DFT results

formula & space group & system & method & remark & result \\
\hline
HZO (HfZrO$_4$) & Cmmm, orthorhombic & tantalum interstitial & HSE06 & a lower state may be missing; a further charge may be stable; this method missed its lab check & most positive stable charge 5 e \\
gaseous ZnCl(acac) & - & name: (acetylacetonato)chlorozinc & ωB97X-D3(BJ) & - & zero-point vibrational energy 3.124 eV \\
gas-phase reaction Al(NMe2)(OiPr)2 → Al(OiPr)2 + NMe2 & - & - & a collision-limit estimate on r2SCAN-D4//PBE0-D3(BJ) & not checked against measurements & log10(k∞,max/s⁻¹) at 200 °C -19.2; log10(k∞,max/s⁻¹) at 300 °C -12.4; log10(k∞,max/s⁻¹) at 400 °C -7.6 \\
gaseous Ag(hfac)(C2H4) & - & hfac: hexafluoroacetylacetonato & PBE0-D3(BJ) & - & central-atom-to-ligand Ag-O distance 2.186 Å; central-atom-to-ligand Ag-C distance 2.202 Å; partial charge on the central Ag from IAO population analysis 0.82 e; QTAIM charge on the central Ag 0.67 e \\
amorphous InGaZnO4 of low density (4.75 g/cm³) & - & O atom (bonded to 1 In, 1 Ga and 2 Zn; 3.84 Å from the defect) at interstitial H (charge +1; as a hydroxyl; nearest metals Ga at 2.5 Å, In at 2.8 Å, In at 2.9 Å, In at 3.0 Å and In at 3.0 Å) & r2SCAN & such values missed their lab check; a learned potential made the glass; includes a lasting rearrangement of the glass; the sign means little, as η is near 1 & NQCC C_Q for ¹⁷O 2.46 MHz; electric-field-gradient (EFG) asymmetry η 0.96 \\
ruthenium aluminide (RuAl) & Pm$\bar{3}$m, cubic & under a constant hydrostatic pressure of 8 GPa, in tension along [111], other stresses relaxed, stress and strain counted from the hydrostatic state & r2SCAN & run without spin, though a magnetic state lies lower at the highest stress; past the first instability in r2SCAN & shortest interatomic distance d(Ru–Al) at the highest stress for pairs that were neighbours before straining 2.51 Å; longest Ru-Al distance at maximum stress among pairs that are neighbours in the undeformed lattice 3.00 Å; shortest Ru–Ru bond length at peak stress among bonds present in the unstrained crystal 3.05 Å; d$_{max}$(Ru–Ru) at peak stress over the neighbour pairs of the undeformed lattice 3.05 Å; shortest Al–Al bond length at peak stress among bonds present in the unstrained crystal 3.05 Å; d$_{max}$(Al–Al) at peak stress over the neighbour pairs of the undeformed lattice 3.05 Å \\
gaseous MoCl(OiPr)4 & - & - & PBE0-D3(BJ) & - & dipole moment of the molecule, μ 3.02 D; HOMO energy level -5.83 eV; calculated frontier orbital energy gap 3.19 eV; zero point energy 1035.8 kJ mol⁻¹; molar entropy under standard conditions of pressure, 298 K 718 J/(mol K); harmonic wavenumber of the strongest infrared band 1006 cm⁻¹ \\
SiHN(C(CH$_3$)(NCH$_3$))(CH$_3$) adsorbed on Ni/Si-terminated NiSi(111) & - & - & rev-vdW-DF2 & the surface itself rearranges & net QTAIM charge on the adsorbate -1.39 e; work function change upon adsorption at one adsorbate per 1.16 nm² -0.93 eV; highest unscaled harmonic adsorbate frequency ω$_{max}$ 3018 cm⁻¹ \\
BaF$_2$(s) & Fm-3m & etch reaction BaF2(s) + Hacac(g) → BaF(acac)(g) + HF(g) & ωB97M-V//r2SCAN+rVV10 & only r2SCAN+rVV10 has a lab check's verdict & net reaction energy per atom removed 3.77 eV \\
an O vacancy with added S near the interface of amorphous Al2O3 on amorphous InGaZnO4 & - & 0.2 Å into the amorphous InGaZnO4 from interface 1 & TASK & one site in one model; the same calculation in HSE06 missed its lab check & thermodynamic transition level ε(+2/0) relative to the valence band maximum of amorphous InGaZnO$_4$ 1.34 eV \\
ionizing collision of an electron with a free SiHBr molecule producing SiH + Br⁺ + 2e & - & - & B2GP-PLYP-D3(BJ)//ωB97X-D3(BJ) & not checked against measurements & 0 K thermochemical threshold energy 15.37 eV \\
tantalum phosphide (TaP) & I4$_1$md, tetragonal & freestanding NW (wire axis ∥ [110], D = 1.24 nm), 36 atoms per repeat, as Ta18P18 & PBEsol on rescaled r2SCAN geometries & this method missed its lab check on elements' work functions; partly reconstructed from the ideal cut & work function Φ 4.51 eV \\
diamond cubic silicon & Fd$\bar{3}$m, cubic & titanium interstitial, in its lowest form at each charge & r2SCAN & - & min eig(P$_{ij}$), elastic dipole tensor, q = +2, E$_F$ − E$_{VBM}$ = 0 (positive for expansion) 6.2 eV; P$_2$ (principal elastic dipole components ordered P$_1$ ≤ P$_2$ ≤ P$_3$, positive = expansive), q = +2, E$_F$ = E$_{VBM}$ 6.2 eV; largest eigenvalue of the defect force-dipole tensor at charge +2, with the Fermi level at the valence band edge (positive when the defect expands the lattice) 6.5 eV \\
electron-impact ion-pair formation from gas-phase GeH$_2$(PH$_3$) giving GeH(PH$_3$)⁺ and H⁻ & - & - & CCSD(T)//ωB97X-D3(BJ) & not checked against measurements & 0 K thermochemical threshold energy 8.98 eV \\
(3-aminopropyl)triethoxysilane adsorbed on α-cristobalite SiO2(101) with 2.4 OSiMe3 and 2.4 OH per nm² & - & coverage 0.61 per nm², intact & RPBE-D3//r2SCAN+rVV10 & not checked against measurements; one of several forms of this termination & adsorption energy, defined as E(adsorbate/surface) − E(surface) − E(free adsorbate) -1.32 eV \\
AlH(CH3)2 adsorbed on Al/Rh-terminated RhAl(110) & - & - & RPBE//rev-vdW-DF2 & the same calculation in rev-vdW-DF2 missed its lab check on binding energies; a bond is so stretched that an adsorbate may be little more than its pieces & ΔG of adsorption at 200 °C and a pressure of 10 Pa, harmonic adsorbate model -0.42 eV; ΔG of adsorption at 300 °C and a pressure of 10 Pa, harmonic adsorbate model -0.17 eV; ΔG of adsorption at 400 °C and a pressure of 10 Pa, harmonic adsorbate model 0.08 eV \\
gas-phase dissociative electron attachment e⁻ + W(tBu)Cl5 → WCl5 + tBu⁻ & - & - & ωB97M-V//ωB97X-D3(BJ) & not checked against measurements & 0 K thermochemical threshold energy 0.60 eV \\
CH$_4$ adsorbed on the clean m-HfO$_2$(001) surface & - & coverage 0.95 per nm², intact & RPBE-D3//r2SCAN+rVV10 & the surface is metastable, as it has a lower form & adsorption energy, defined as E(adsorbate/surface) − E(surface) − E(free adsorbate) -0.15 eV \\
atomic H adsorbed on a free monolayer of MoSe2 & - & coverage 0.66 per nm² & ωB97M-V//r2SCAN+rVV10 & not checked against measurements & adsorption energy, defined as E(adsorbate/surface) − E(surface) − E(free adsorbate) -1.20 eV; adsorption energy E$_{ads}$, with ½ E(H$_2$) as the adsorbate reference 1.15 eV \\
c-Si (Fd-3m) containing 1.5×10²¹ Bi atoms per cm³ on lattice sites (3.12 at.%) & - & periodic array of neutral dopants, at the undoped r2SCAN lattice, no spin-orbit coupling & LAK on r2SCAN geometries & the same calculation in HSE06 missed its lab check & optical effective mass of the undoped host in the rigid-band approximation at the same electron concentration 0.388 m_e; rigid-band unscreened plasma energy of the pristine host at equal electron density 2.35 eV \\
CO2 adsorbed on Co(0001) & - & - & rev-vdW-DF2 & this method missed its lab check & energy of adsorption (negative = exothermic) -0.16 eV; formation energy taking H$_2$O(g), CH$_4$(g) and H$_2$(g) as reference states 1.83 eV \\
aqueous oxidation of the Si-Si bond of Si(OSiH3)(SiH3)2-SiH3 (a cluster model of silicon under its native oxide) by peracetic acid & - & 3 further explicit waters, etchant at 1 mol/L, multistep oxidation & LC-ωPBE-D3(BJ)/SMD//B3LYP-D4 & this method missed its lab check & free energy of the pre-reaction complex with respect to the isolated reactants at 25 °C 23.3 kJ mol⁻¹; relative Gibbs energy of the intermediate adduct (25 °C, separated reactants taken as zero) 72.3 kJ mol⁻¹; free energy of the second transition state (Si–O bond forming, Si–Si and O–O bonds breaking, hydrogen transfer) with respect to the isolated reactants at 25 °C 114.2 kJ mol⁻¹; Gibbs free energy change from the separated reactants to the product complex at 25 °C -490.5 kJ mol⁻¹ \\
sinoite (disilicon dinitride oxide) & - & oxygen vacancy defect adjacent to an aluminum-on-silicon substitution, charge 0, spin 1/2, about C1 symmetry, nucleus: O with 2 Si at 1.62 to 1.63 Å, 3.72 Å from the atom with the most spin, mean of 2 alike & DD-PBE0 on HSE06 geometries & this charge is never the stable one & ¹⁷O isotropic hyperfine coupling constant -3.90 MHz; ¹⁷O anisotropic hfi parameter (A∥ − a)/2 -0.45 MHz; ¹⁷O quadrupolar coupling constant C$_Q$ -5.45 MHz; site spin magnetisation (Voronoi-cell integration) 0.003 electrons \\
dissociation of SiI$_3$OC(CH$_3$)(CHC(CH$_3$)(O))* into SiI$_2$OC(CH$_3$)(CHC(CH$_3$)(O))* and I* on Si-terminated IrSi(011) (lattice parameters b < a < c) & - & - & RPBE//rev-vdW-DF2 & the barrier may be too low, as DFT didn't follow the whole path & TS energy vs. gas-phase reactant -0.05 eV \\
the aqueous reaction HCl + Sn(OH)3(NHSn(OH)3) → Sn(OH)3(NH2) + SnCl(OH)3 & - & undissociated molecules at 1 mol/L in pure water, no explicit solvent & DLPNO-CCSD(T)/CBS//B3LYP-D4 plus ωB97M-V/SMD solvation & checked against only a few measurements & G(products) − G(reactants) at 25 °C -67.9 kJ mol⁻¹ \\
gas-phase reaction Si(NH2)(OMe)3 → Si(OMe)3 + NH2 & - & - & a collision-limit estimate on CCSD(T)//PBE0-D3(BJ) & not checked against measurements & log10(k∞,max/s⁻¹) at 200 °C -34.8; log10(k∞,max/s⁻¹) at 300 °C -25.5; log10(k∞,max/s⁻¹) at 400 °C -19.1 \\
Ti-substituted wurtzite ZnO (cation-site fraction 2.08%) with compensating cation vacancies (cation-site fraction 2.08%) & - & stress-free, one quasi-random Zn46TiO48 cell, single domain & r2SCAN+rVV10 & this method missed its lab check & piezoelectric charge coefficient (d33) 13.5 pm/V; piezoelectric charge coefficient (d31) -6.8 pm/V; piezoelectric charge coefficient (d15) -14.8 pm/V; piezoelectric strain coefficient d33,f of a laterally clamped film, along c 6.35 pm/V \\
initially bare bixbyite Y2O3(111), after replacing 3.1 O per nm² by 2 Cl each & - & 1.94 nm² cell & HSE06//r2SCAN+rVV10 & a rebuilt layer, which a real surface needn't reach & valence band maximum of the slab's upper half relative to vacuum -8.33 eV; LUMO level of the upper half of the slab relative to vacuum -2.54 eV \\
isolated neutral B–Pb atom pair & - & lowest electronic state found, relative to the separate atoms & scalar-relativistic LDA & not checked against measurements & energy relative to the separated atoms at R = 0.2 Å 6517.5 eV; energy relative to the separated atoms at R = 0.25 Å 4053.2 eV; energy relative to the separated atoms at R = 0.3 Å 2672.9 eV; energy relative to the separated atoms at R = 0.35 Å 1819.3 eV; energy relative to the separated atoms at R = 0.4 Å 1278.1 eV; energy relative to the separated atoms at R = 0.45 Å 926.4 eV \\
gas-phase dissociative electron attachment e⁻ + Ta(NtBu)Cl3 → Ta(NtBu)Cl2 + Cl⁻ & - & - & PBE0-D3(BJ)//ωB97X-D3(BJ) & not checked against measurements & 0 K thermochemical threshold energy 1.38 eV \\
ruthenium (Ru) & P6$_3$/mmc, hexagonal & substitutional Sc on the Ru site at a prismatic ⟨a⟩ edge dislocation, Burgers vector 1/3⟨11-20⟩, line along [0001], glide plane (1-100), one defect per 8.5 Å of line & PBEsol & the same calculation in r2SCAN missed its lab check in other metals & dislocation binding energy E$_b$ (E$_b$ > 0 means attraction) 2.34 eV \\
interstitial Al in amorphous Ru$_{50}$Zr$_{50}$ & - & relaxed from the largest voids, mean over sites & r2SCAN & a learned potential made the glass & Al Bader charge in the transition state for the lowest-barrier migration hop 0.97 e; Bader volume of Al at the saddle point of the lowest-barrier hop 11.5 Å³; Al magmom at the transition state of the easiest hop 0.0 μB; closest-atom distance from Al at the transition state of the lowest-barrier diffusion hop 2.39 Å \\